DFT results

We ran DFT (r2SCAN) on an In atom (bonded to 6 O; 3.29 Å from the defect) at interstitial H (charge +1; as a hydroxyl; nearest metals Zn at 2.4 Å, Zn at 2.5 Å, In at 2.6 Å, Ga at 2.9 Å and In at 3.0 Å) in InGaZnO4 (amorphous, quench rate = 3 K/ps) (remark: not checked against measurements; a learned potential made the glass; includes a lasting rearrangement of the glass; without the cell's charged background, about 0.2 eV higher per unit of positive charge; with the core hole its sign may differ) and found that its initial-state In 1s core-level binding energy shift relative to the In average in the defect-free film is 0.02 eV and its initial-state In 1s core-level binding energy shift relative to the same atom in the defect-free structure is 0.25 eV.

When a complex of H in an interstitial position and substitutional N on the O site (H_i–N_O) in monoclinic hafnium dioxide in P2_1/c (charge 0, at a 3-fold site of O, C1 symmetry, local vibrational mode: the 2nd highest of 2, a bend or wag of H across its bond to N) is calculated with DFT (r2SCAN), the harmonic wavenumber shift Δν for ¹⁵N-for-¹⁴N substitution at the defect's nitrogen atom is -4.4 cm⁻¹.

When the reaction [C6H13S]* + Hf(NMe2)4 → NMe2* + [C6H13S]Hf(NMe2)3 (Hf(NMe2)4 = tetrakis(dimethylamido)hafnium) at a full inhibitor layer of hexanethiol (bound by HexSH → C6H13S* + ½ H2; 5.7 per nm²), less one molecule per cell, on bare Ru(0001) surface (cell footprint 1.57 nm², gas pressure set to 10 Pa) is calculated with transition-state theory on r2SCAN+rVV10 (remark: not checked against measurements; from a constrained structure, not a true saddle; the final products' energy is unknown; with estimated vibrations), the log10 of the net turnover frequency in s⁻¹ at 150 °C, neglecting competing reactions is -51.7, the log10 of the net turnover frequency in s⁻¹ at 250 °C, neglecting competing reactions is -43.1 and the log10 of the net turnover frequency in s⁻¹ at 350 °C, neglecting competing reactions is -37.3.

We ran r2SCAN+rVV10//rev-vdW-DF2 on the reaction Al(C2H5)3Cl* + RuCl(CO)3* → Al(C2H5)2Cl* + Ru(C2H5)Cl(CO)3* on Al-terminated RuAl(100) (remark: the same calculation in rev-vdW-DF2 missed its lab check; a pose with a barely broken bond is lower; the barrier may be too low, as DFT didn't follow the whole path; the barrier may be far too high, as the path may not begin at the reactant's lowest pose; an earlier saddle may be higher) and found that its activation energy relative to the separately adsorbed reactants is 2.52 eV.